Computed values

- Ba2Pd3Ga4Sn (space group C222), neutral Pd vacancy (5-fold site), 30-atom cell: HISS electronic density of states near the Fermi level (within about 0.4 eV) 0.400 states/eV per atom
- Ta5W3 (space group P4/mmm): WC electronic density of states near the Fermi level (within about 0.4 eV) 0.901 states/eV per atom
- Sc₁₀In₃Te₃ (space group P-62m, #189), Ga-on-In substitution (Ga_In), site fraction 1/6: DFT (PBEsol) electronic density of states near the Fermi level (within about 0.4 eV) 0.844 states/eV per atom
- AuCu₆Sn₅ (space group P-6m2, #187): DFT-LDA electronic density of states near the Fermi level (within about 0.4 eV) 0.375 states/eV per atom
- Mg14InGa (space group P4/mmm): SG4 (remark: doubtful) electronic density of states near the Fermi level (within about 0.4 eV) 0.385 states/eV per atom
- Cu₂Si (space group P-62m, #189), neutral H interstitial (Hᵢ), calculated in a cell of 27 atoms: MVS electronic density of states near the Fermi level (within about 0.4 eV) 0.234 states/eV per atom
- LaRh₆Si₃Sb (space group P-6m2, #187), Pb-on-Si substitution (Pb_Si), site fraction 1/9: DFT (PBEsol) electronic density of states near the Fermi level (within about 0.4 eV) 0.426 states/eV per atom
- Ti3NbAl2N2 (space group P3m1), Sn substituting for Ti (site 1 of 3), 1 in 12: r2SCAN meta-GGA electronic density of states near the Fermi level (within about 0.4 eV) 0.408 states/eV per atom
- Ti2AlN (space group P63/mmc), Pb substituting for Ti, 25% Pb: r2SCAN meta-GGA (remark: doubtful: the average over energy may be far from the value at the Fermi level itself, and can even change the other way) electronic density of states near the Fermi level (within about 0.4 eV) 0.430 states/eV per atom
- Mg14InSn (space group P4/mmm), Ga substituting for Mg (site 2 of 5), 1 in 28: HSE06 hybrid DFT electronic density of states near the Fermi level (within about 0.4 eV) 0.353 states/eV per atom
- Ni5Si3 (space group P63/mcm), neutral Si vacancy, 32-atom cell: BEEF-vdW (remark: doubtful: the average over energy may be far from the value at the Fermi level itself, and can even change the other way) electronic density of states near the Fermi level (within about 0.4 eV) 0.403 states/eV per atom
- Cr₃Si (trichromium silicide) (space group Pm-3n, #223), Ag-on-Si substitution (Ag_Si), site fraction 1/8: r2SCAN meta-GGA electronic density of states near the Fermi level (within about 0.4 eV) 0.658 states/eV per atom